Calculations on a Cl atom (bonded to Zr) of intact adsorbed ZrCl4 on clean β-Si3N4(0001) slab (at a coverage of 0.67/nm²) with r2SCAN+rVV10 (remark: the surface is metastable, as it has a lower form) yield a chlorine–zirconium bond length of 2.39 Å and a height above the topmost non-hydrogen atom of the adsorbate-free surface of 3.2 Å.